[optB88-vdW//rev-vdW-DF2] SiHBr adsorbed on Si-terminated NbSi2(10-12) (remark: the same calculation in rev-vdW-DF2 missed its lab check): formation energy (gas-phase references: SiH4, HBr, H2) = -1.59 eV
[rev-vdW-DF2] BH2 adsorbed on Mo(110) with an Cl precoverage of 5.3 nm⁻², 1.12 nm² cell (remark: this method missed its lab check on clean surfaces; the layer rearranges into a higher form than its reference, and a lower one may exist): formation energy with BH3(g) and H2(g) as reference states = -2.10 eV, adsorption energy penalty vs. the clean surface (positive = weaker binding) = 0.37 eV
[r²SCAN] N_O in amorphous In-Ga-Zn-O (In:Ga:Zn = 1:3:2), at an O site originally bonded to Ga at 1.87 Å, In at 2.07 Å, In at 2.07 Å, Fermi level at the conduction band minimum, against ½N2 and ½O2 (remark: a learned potential made the glass; not checked against measurements, and a related check on crystals missed; one site in one model): energy of formation for charge state -1 = 4.18 eV
[r²SCAN+rVV10//rev-vdW-DF2] TiN adsorbed on N/Ti-terminated TiN(100) (remark: the same calculation in rev-vdW-DF2 missed its lab check): E_f [reference phases: Ti(s), NH3(g), H2(g)] = 1.11 eV
[optB88-vdW//rev-vdW-DF2] CH2C adsorbed on δ-Ni2Si(100) (b < a < c setting) with Ni termination (remark: the same calculation in rev-vdW-DF2 missed its lab check): formation energy with CH4(g) and H2(g) as reference states = 2.43 eV
[r²SCAN+rVV10//rev-vdW-DF2] H atom adsorbed on Ir(111) at a CO precoverage of 5.6 nm⁻², 1.61 nm² cell (remark: the same calculation in rev-vdW-DF2 missed its lab check on clean surfaces): formation energy E_f with respect to gaseous H2 = -0.55 eV
[DD-PBE0] F_O in a-InGaZnO4, mean over sites, Fermi level at the conduction band minimum, against ½F2 and ½O2 (remark: a learned potential made the glass; not checked against measurements; some sites trap no further electrons): energy of formation for charge state +1 = -0.43 eV
[rev-vdW-DF2] CCHC adsorbed on the Ru(0001) surface (remark: this method missed its lab check): formation energy with CH4(g) and H2(g) as reference states = 3.27 eV
[optB88-vdW//rev-vdW-DF2] Mo(NH2)(CO) adsorbed on Mo/N-terminated β-Mo2N(001) (remark: the same calculation in rev-vdW-DF2 missed its lab check): formation energy relative to Mo(s), CH4(g), H2O(g), NH3(g) and H2(g) = 0.70 eV
[RPBE//rev-vdW-DF2] CHOH adsorbed on Si-terminated t-MoSi2(112) (remark: the same calculation in rev-vdW-DF2 missed its lab check; the surface itself rearranges): formation energy (gas-phase references: CH4, H2O, H2) = 1.97 eV
[HSE] near-interface O vacancy in SiO2/GaN(1-100), 5.4 Å into the amorphous SiO2 from interface 2, at a site bonded to 2 Si, Fermi level at the VBM of GaN, against O2 molecules (remark: one site in one model; not checked against measurements): formation energy for a defect charge of +2 = 4.02 eV, formation energy for a defect charge of +1 = 5.14 eV, formation energy for a defect charge of 0 = 5.39 eV
[RPBE//rev-vdW-DF2] Rh(211) with adsorbed cyclo-CCH(O)CH2CH2CCHCH2CH (remark: the same calculation in rev-vdW-DF2 missed its lab check): formation energy (gas-phase references: H2O, CH4, H2) = 10.57 eV
[HSE] self-trapped holes (a peroxide at charge +2) in amorphous Ga-Zn oxide (Ga:Zn = 2:1), on atoms within a few Å of an O site at the top of the valence band, originally bonded to Zn at 1.81 Å, Zn at 1.84 Å, Zn at 1.91 Å, Fermi level at the conduction band minimum, against the perfect film (remark: a learned potential made the glass; not checked against measurements, and a related check on crystals missed; a single hole may be bound too weakly; one site in one model): energy of formation for charge state +1 = 2.56 eV
[r²SCAN+rVV10//rev-vdW-DF2] NHN adsorbed on N-terminated ε-TaN(10-11) (remark: the same calculation in rev-vdW-DF2 missed its lab check): formation energy with NH3(g) and H2(g) as reference states = -0.75 eV
[r²SCAN] hydrogen at an interstitial site near the junction of monoclinic-phase HfO2(001) and amorphous SiO2, 0.5 Å into the amorphous SiO2 from interface 1, bonded to 1 O at charge +1, bonded to 2 Hf at charge -1, Fermi level at the VBM of monoclinic HfO2, against H2 molecules (remark: one site in one model; the H stays a proton, with its electrons on the stack's own atoms; not checked against measurements): formation energy for a defect charge of 0 = 2.26 eV
[r²SCAN+rVV10//rev-vdW-DF2] CH3N(C)CH2 adsorbed on Al/Co-terminated CoAl(110) (remark: the same calculation in rev-vdW-DF2 missed its lab check; the slab's lower magnetic state isn't used): formation energy (gas-phase references: CH4, NH3, H2) = 3.37 eV
[DD-PBE0] fluorine interstitial defect in a-In-Ga-O, In/Ga = 3/1, at a site where it rests at charge -1 as a fluoride ion, with F bonded to In at 2.05 Å, In at 2.18 Å, Fermi level at the conduction band minimum, against ½F2 (remark: a learned potential made the glass; not checked against measurements; one site in one model): energy of formation for charge state -1 = -3.14 eV
[optB88-vdW//rev-vdW-DF2] CHCHCH/NiAl(110) with mixed Al/Ni termination (remark: the same calculation in rev-vdW-DF2 missed its lab check): formation energy with CH4(g) and H2(g) as reference states = 3.71 eV
[RPBE//rev-vdW-DF2] RuCl(CO)3 adsorbed on Al-terminated RuAl(100) (remark: the same calculation in rev-vdW-DF2 missed its lab check; some starts fell apart, so it may be short-lived): formation energy relative to Ru(s), CH4(g), H2O(g), HCl(g) and H2(g) = 4.03 eV
[RPBE//rev-vdW-DF2] CH3CH2C(O)CHCHCHCH adsorbed on Ni(111) (remark: the same calculation in rev-vdW-DF2 missed its lab check): formation energy (gas-phase references: CH4, H2O, H2) = 9.02 eV
[DD-PBE0] interstitial F in amorphous In-Ga-Zn-O with an In:Ga:Zn atomic ratio of 3:1:1, at a site where it rests at charge -1 as a fluoride ion, with F bonded to In at 2.20 Å, In at 2.26 Å, Fermi level at the conduction band minimum, against ½F2 (remark: a learned potential made the glass; not checked against measurements; one site in one model): energy of formation for charge state -1 = -3.74 eV
[HSE] N vacancy near the interface of Si3N4 on polar Al0.25Ga0.75N surfaces, 2.3 Å into the amorphous Si3N4 from interface 2, the N face, (000-1), of Al0.25Ga0.75N against Si3N4, at a site bonded to 3 Si, Fermi level at the VBM of Al0.25Ga0.75N, against N2 molecules (remark: one site in one model; the defect moves or rebonds away from this site; not converged with the cell's size; not checked against measurements): formation energy for a defect charge of -1 = 5.46 eV, formation energy for a defect charge of -2 = 10.96 eV, formation energy for a defect charge of -3 = 15.02 eV
[DD-PBE0] interstitial N2 molecule in 1:1:2 amorphous In-Ga-Zn oxide (ratio In:Ga:Zn), at a site beside a void where it rests at charge 0 as an N2 molecule, with N bonded to no metal, and N bonded to no metal, Fermi level at the conduction band minimum, against N2 gas (remark: a learned potential made the glass; not checked against measurements; without dispersion; one site in one model): energy of formation for charge state 0 = 0.57 eV
[optB88-vdW//rev-vdW-DF2] Sc(CH3CH(CH2)CH3)Cp2 adsorbed on Al/Sc-terminated Al3Sc(111) (remark: the same calculation in rev-vdW-DF2 missed its lab check; a pose with a barely broken bond is lower; some starts fell apart, so it may be short-lived): E_f [reference phases: Sc(s), CH4(g), H2(g)] = 10.44 eV